crystal; symmetry; system; theory; result
TaReMoP3; P-6, #174; -; DFT (PBEsol); "density of states N(E) averaged over approximately EF ± 0.2 eV 0.351 states/eV per atom; Voigt–Reuss–Hill shear modulus 136.8 GPa; E_VRH 345.2 GPa; elastic stiffness c11 352.9 GPa; elastic stiffness c12 142.9 GPa; elastic stiffness c13 182.7 GPa"
H-phase Ti2AlN; -; P = 5 GPa; DFT (PBEsol); density of states N(E) averaged over approximately EF ± 0.2 eV 0.448 states/eV per atom
YSi2; P6/mmm; -; DFT (PBEsol); "density of states N(E) averaged over approximately EF ± 0.2 eV 0.599 states/eV per atom; average Fermi velocity 6.759 10⁵ m/s; unscreened plasma energy averaged over polarisation directions 6.850 eV; Drude ħω_p (ab-plane component) 7.443 eV; free-carrier plasma energy in the c direction 5.477 eV; directionally averaged resistivity–mean free path product 7.810 10⁻¹⁶ Ω m²"
YRu2Si2; I4/mmm, #139; -; DFT (PBEsol); "density of states N(E) averaged over approximately EF ± 0.2 eV 0.521 states/eV per atom; Voigt–Reuss–Hill shear modulus 83.02 GPa; E_VRH 213.1 GPa; elastic stiffness c11 274.9 GPa; elastic stiffness c12 120.1 GPa; elastic stiffness c13 111.8 GPa"